Calculated properties

compound, space group, system, method, calculated band-gap energy [eV]
Hf6Zn4InPb, #139, "+3% equibiaxial strain in (001), other strain components zero", HSEsol, 0.00
AgRhGeS4, #74, -, LDA, 0.73
Sc2Ga3, #71, (100) plane strained biaxially by +1%, PBEsol, 0.00
Sc4Co2PdZn, R-3m, spins alternating (10-10) planes, vdW-DF2, 0.00